First-principles data

Crystal, Symmetry, Case, Method, Remark, Result
m-ZrO2, -, "Cl on the O site paired with C on the O site (Cl_O–C_O), charge state -2, total spin 1/2, O sites with CN = 4 (avg. O–Zr 2.21 Å) and CN = 3 (avg. 2.09 Å), point group ≈ C1", DD-PBE0 on HSE06 geometries, -, total net spin on carbon atoms 0.00 electrons; total net spin on chlorine atoms 0.01 electrons; total net spin on oxygen atoms 0.28 electrons; total net spin on zirconium atoms 0.70 electrons
bare monoclinic HfO2(-111), -, "one impact of a neutral 50 eV Kr atom, incident along the normal, aimed at a point 0.1 Å from the highest Hf atom, on a line that passes 1.69 Å from O at the top and 0.10 Å from Hf 0.9 Å below the top, slab at 0 K, depths below the host's highest atom, negative above it", r²SCAN molecular dynamics, "one trajectory, not a mean", projectile depth position (t = 40.2 fs) -0.57 Å; projectile depth position (t = 55.8 fs) -1.21 Å; projectile depth position (t = 70.2 fs) -1.86 Å; projectile depth position (t = 83.5 fs) -2.45 Å
CH3 adsorbed on Si-terminated IrSi(011) (axes b < a < c) precovered with 5.1 F per nm², -, 1.57 nm² cell, rev-vdW-DF2, this method missed its lab check on clean surfaces, ΔE_ads (negative for stable adsorption) -2.05 eV; ΔΔE_ads vs. clean surface (positive = weaker binding) 0.65 eV
Bi3SbTe6, R-3m, "As on the Te site (As_Te), ordered alloy, 6c site with 3 Bi nearest neighbors at an average distance of 3.07 Å", DD-RSH-CAM, this method missed its lab check, max. stable charge state q 0.00 e; lowest stable defect charge state -1 e
W interstitial in a-Al3O3N, -, "charge state 0, averaged over cells", PBEsol on r²SCAN geometries, not checked against measurements; a learned potential made the glass; charge or spin leaves the guest in some cells; an electronic state is unsure; a lower path may be missing, barrier for 10 Å migration out of its deepest site 4.55 eV
Ga vacancy near the interface of coherently strained Al0.5Ga0.5N on GaN(0001), -, "1.6 Å deep on the Al0.5Ga0.5N side of interface 1 with Ga-polar (0001) GaN, 4 N neighbours", HISS, one site in one model; the defect moves or rebonds away from this site; a broken-symmetry spin state; the same calculation in HSE06 missed its lab check, "disproportionation energy U_eff for 2 D^q → D^(q+1) + D^(q−1), q = +2 -0.93 eV; disproportionation energy U_eff for 2 D^q → D^(q+1) + D^(q−1), q = +1 1.01 eV"
WSi2, I4/mmm, "Sb impurity, Δμi ≤ 0 and vacancy E_f ≥ 0 as the only bounds on the rich limits, no limits from other compounds", r2SCAN, this method missed its lab check; may not be converged with the cell's size; this route is in doubt, "activation energy for Si-vacancy-mediated diffusion at equilibrium under W-rich conditions, referenced to the most stable site 1.53 eV; Si-rich equilibrium activation enthalpy of diffusion via V_Si, with its most stable site as the zero of energy 1.99 eV"
Ni, Fm-3m, "free-standing 0.47 nm diameter [111] nanowire, 10 atoms per repeat", PBEsol, this method missed its lab check on elements' work functions, work function 4.53 eV
zinc blende InP, -, "Ga on the P site (Ga_P), charge 0, spin 1, about C3v symmetry, nucleus: In with 4 P at 2.56 Å, 4.92 Å from the atom with the most spin, mean of 3 alike", HSE06, the ground state is unsure; the isotropic part lacks core polarization, ¹¹⁵In isotropic hyperfine constant -12.5 MHz; ¹¹⁵In anisotropic HF coupling A_aniso (A∥ = A_iso + 2A_aniso) -0.42 MHz
pristine Cu(100), -, "surface Cu atom (bonded to 8 Cu, and to 2 C of the adsorbate; level with the adsorbate-free surface's top heavy atom; one of 2 alike) beside intact adsorbed aniline, 0.99 nm⁻² coverage", r²SCAN ΔSCF on r²SCAN+rVV10 geometries, "its lab check passed, but had no case like this", "Cu 2p3/2 binding energy (referenced to the Fermi level, calibrated to one measured line) 932.78 eV; Cu 2p3/2 chemical shift referenced to the substrate's own Cu 2p3/2 line -0.02 eV; Cu 2p3/2 CLS in the initial-state approximation, relative to the substrate peak -0.20 eV; Cu 2p3/2 final-state shift vs. the substrate line 0.18 eV"
GaAs, F-43m, "interstitial Cu atom at the As-type core of a perfect 60-degree dislocation, Burgers vector 1/2⟨110⟩, line along ⟨110⟩, glide plane (111), core structure: glide set, with a 5/7 ring and a single period, one defect per 16.0 Å of line", HSE06 on r²SCAN geometries, not checked against measurements, "stable q (core site, EF − EV = Eg/2) 1 e; stable q (bulk site, EF − EV = Eg/2) 1 e"
"Ta_4 cluster on α-cristobalite SiO2(101) (2.4 OSiMe3/nm², 2.4 OH/nm²)", -, no reaction with the surface, rev-vdW-DF2, "the same calculation in r2SCAN+rVV10 missed its lab check; may include a change of the surface itself; an atom lies within the surface; the two forms lie at unlike depths, so it's no preference of shape; rests on an intact structure that is metastable against reacting with the surface; the flat form isn't level", heaped or upright minus flat-lying energy difference -0.83 eV
4H-SiC, -, "P on the Si site paired with antisite C on the Si sublattice (P_Si–C_Si), 4H polytype, charge -1, on the Si site with 4 C at 1.88 to 1.89 Å, atom: C with 1 P at 1.70 Å and 2 Si at 1.81 to 1.82 Å, 1.7 Å from the defect", r²SCAN ΔSCF, such values missed their lab check, ΔEB(C 1s) relative to the same site in the perfect lattice -1.37 eV; C 1s core-level binding energy shift relative to the average over C sites in the perfect crystal -1.39 eV; initial-state contribution to the C 1s core-level shift relative to the same site in the perfect crystal -1.25 eV; final-state term of the C 1s CLS (referenced to the equivalent site in the defect-free bulk) -0.12 eV
an extra S atom in amorphous Ti35Al15N50, -, "in one cell, at the most stable site, with nearby atoms Ti 2.35, Ti 2.39, Ti 2.45, Ti 2.50, Al 2.54, Ti 2.60 Å away", r2SCAN, "a most stable site has a host atom moved to another place, and a lower one may have been missed; a learned potential made the glass", q_Bader(S) -1.44 e; estimated sulfur partial volume v_S 2.5 Å^3; largest shift in a host atom's position (one aluminum atom) 2.35 Å
"isolated W(ads) on biaxially strained Rh(111) (ε = −1.5%, compressive)", -, -, transition-state theory on PBEsol, not checked against measurements, Γ_hop per path in the easiest direction at 25 °C 97000 s⁻¹; Γ_hop per path in the easiest direction at 100 °C 3.1e+06 s⁻¹; Γ_hop per path in the easiest direction at 250 °C 1.6e+08 s⁻¹; Γ_hop per path in the easiest direction at 400 °C 1.4e+09 s⁻¹
Si-O bond scission in Si(CH3)2(OH)-OSi(OH)3 (low-k SiCOH cluster model) by aqueous OH⁻ in the presence of N(CH3)4⁺, -, "reactants plus 3 explicit H2O, preformed etchant complex conc. 1 M, associative mechanism", r²SCAN-D4/SMD//B3LYP-D4, this method missed its lab check, "ΔG‡(25 °C, largest rise from reactants or any earlier minimum) 90.9 kJ/mol; log10 k (Eyring, per bond, k in s⁻¹, 25 °C, 1 M preassociated etchant) -3.1"
the gas-phase reaction CoCp2 + SiF(OSiH3)3 → CoCpF + Si(OSiH3)3(cyclo[CHCHCHCHCH]), -, second reactant: a molecular model of a fluoride; surface modeled: silica, ωB97M-V//ωB97X-D3(BJ), not checked against measurements; the saddle lies below the separated products; spin-contaminated, H(TS) − H(separated reactants) at 298 K on the doublet (S = 1/2) surface 156.4 kJ/mol
tausonite (TiSrO3), -, Ag on the Ti site (Ag_Ti), HSE06, less sure for a partly filled d or f shell; the host's gap is unsure, (+/-) charge transition level above the VBM 0.91 eV; (+/-) charge transition level below the CBM 2.42 eV; (-/2-) charge transition level above the VBM 1.45 eV; (-/2-) charge transition level below the CBM 1.88 eV; (2-/3-) charge transition level above the VBM 2.07 eV; (2-/3-) charge transition level below the CBM 1.26 eV
2H-MoTe2, -, La on the Mo site (La_Mo), r²SCAN+rVV10 with HSE06 band edges, a charge may not be stable; this method missed its lab check, lowest stable defect charge state -3 e
alpha-Al2O3, -, "Zr on the Al site (Zr_Al), net magnetization 0 μB (q = +1), 1 μB (q = 0)", DD-r²SCAN, -, (+/0) charge transition level above the VBM 7.12 eV; (+/0) charge transition level below the CBM 3.03 eV
TiBaO3, P4mm, "tetragonal perovskite, (010)[101] shear, other stresses relaxed", RPBE, "the same calculation in r2SCAN missed its lab check; in r2SCAN the structure is unstable, or nearly so, even before it's strained; the structure may change to another form before the highest stress; the functionals may not fail in the same way; earlier instabilities weren't tested", ideal shear strength τ_max (first peak of true stress vs. strain) 7.69 GPa
low-density non-crystalline InGaZnO4 (mass density 5.24 g/cm³), -, "O atom (bonded to 2 In and 2 Zn; 2.57 Å from the defect) at an O vacancy holding one H (charge -1; as H on metal; the missing O was bonded to 2 In and 1 Zn; nearest metals In at 1.5 Å, In at 1.8 Å, Zn at 2.1 Å, Ga at 3.3 Å and Zn at 3.5 Å)", r2SCAN, "such values missed their lab check; a learned potential made the glass; it may ionize in a larger cell; metals trap two of the electrons, and in HSE06 such forms are almost never as stable as charge +1", C_Q(¹⁷O) -2.27 MHz; EFG tensor asymmetry 0.85
defect complex of an oxygen vacancy and an added chlorine atom near the a-HfO2/a-SiO2 heterointerface, -, at a depth of 2.7 Å in amorphous HfO2 from interface 1, r2SCAN, one site in one model; includes a wider rearrangement of the stack; a lower structure may be missing; not checked against measurements, "energy of reaction for passivation, atoms referenced to Cl2 molecules, Fermi energy at midgap of a-HfO2 (negative = exothermic) -1.11 eV; passivation reaction energy at the midgap Fermi level of amorphous HfO2, HCl consumed and 1/2 H2 formed (negative if exothermic) -0.14 eV"
"(Y, Ti)-codoped HfO2 in the antipolar Pbca structure (12.5% and 6.25% cation substitution, respectively, with compensating vacancies at 3.12% of O sites)", -, "fully relaxed Hf26Y4Ti2O62 supercell, one special quasi-random structure", LDA, not checked against measurements; the polar phase is strongly distorted, energy referenced to the polar Pca21 structure -5.3 meV per formula unit